Formula & Space group & System & Method & Remark & Result \\
\hline
CuCo₃TaAs₄ & R3m & - & r2SCAN+rVV10 & - & formation energy -0.14 eV atom⁻¹ \\
VCoB4 & P6/mmm & - & r2SCAN & - & bulk modulus B0 287 GPa \\
Cr₅NaC₉Se₈ & C2/m & - & PBEsol & - & computed bandgap 0.00 eV \\
CrMnGdSrO₆ & P2₁ & - & r2SCAN+U & the magnetic order is undecided & maximum magnetic moment on an individual atom 6.88 μ_B; net magnetization 0.73 T; FM stabilisation energy against the most favourable competing order -32 meV per magnetic atom \\
MoYSe₃ & P1̄ & - & r2SCAN+rVV10 & - & volume 23.8 A^3/atom \\
Ga₂La₂BaAs₄ & C2/c & - & r2SCAN & - & density ρ 5.70 g/cm³; formation energy with respect to competing phases 95 meV/atom; cohesive energy 4.18 eV atom⁻¹ \\
FeLiSe₂ & Cm & - & r2SCAN+rVV10 & - & shear modulus 12 GPa; Young's modulus of elasticity 32 GPa \\
BaTiS3 & P63cm & (11-20) surface & r2SCAN & - & γ_surf 0.31 J m⁻² \\